Computed values

hexagonal InN, Ge incorporated on the In sublattice, charge +1; r²SCAN; on-site force constant of Ge (softest direction): 22.0 eV/Å²; on-site force constant of Ge (intermediate direction): 22.1 eV/Å²; on-site force constant of Ge (stiffest direction): 22.1 eV/Å²